OsNa₂Br₆ (Fm-3m) was studied in MACE-MPA-0 (machine-learned potential) (remark: without LO-TO splitting), where its highest zone-center phonon equals 208 cm-1.

Within DFT-PBE, SnO₂ (P6₂22) is found to have a calculated smallest direct gap of 1.853 eV. Measurements on SnO2 (rutile, P42/mnm) find a band gap of 3.5 eV.